reaction Ru(dmpd)2* → Ru(CH3C(CH)CHC(CH2)CH3)(dmpd)* + H* on Ru(0001) precovered with 1.3 dmpd per nm², 1.59 nm² cell, dmpd: 2,4-dimethylpentadienyl
functional: harmonic transition-state theory on r²SCAN+rVV10//rev-vdW-DF2
remark: the same calculation in rev-vdW-DF2 missed its lab check on clean surfaces' barriers; any barrier to entering the layer is left out; may be too fast, as any rise to the separated fragments isn't counted
log₁₀ of the reaction probability per gas-surface collision at 300 °C, without blocking by the layer: 0.0

the reaction CH3OH* → CH3O* + H* on Mo(321) precovered with 6.3 I per nm², 1.11 nm² cell
functional: harmonic transition-state theory on r²SCAN+rVV10//rev-vdW-DF2
remark: the same calculation in rev-vdW-DF2 missed its lab check on clean surfaces' barriers; the layer rearranges into a higher form than its reference, and a lower one may exist; any barrier to entering the layer is left out
log₁₀ of the reaction probability per gas-surface collision at 300 °C, without blocking by the layer: -0.2